Computed values

Calculations on S on Se's site in free-standing monolayer 1T-SnSe2 with r²SCAN+rVV10 (remark: not checked against measurements) yield a formation energy when neutral (from α-S and solid Se) of -0.11 eV.

Calculations on substitutional defect Ta_W in an unsupported 2H-WSe2 sheet one monolayer thick with r²SCAN+rVV10 (remark: depends on the cell's size; not checked against measurements) yield a formation energy when neutral (from bcc Ta and bcc W) of -0.75 eV.

With rev-vdW-DF2, we obtain for W on S's site beside a vacancy of S across the layer in free-standing monolayer 2H-WS2 (remark: not checked against measurements) a formation energy when neutral (from bcc W and α-S) of 9.27 eV, a formation energy when neutral (W-rich) of 6.78 eV and a formation energy when neutral (S-rich) of 11.76 eV.

With rev-vdW-DF2, we obtain for a single Hf atom adsorbed on a suspended h-BN monolayer (remark: not checked against measurements) a formation energy when neutral (from hcp Hf) of 5.68 eV.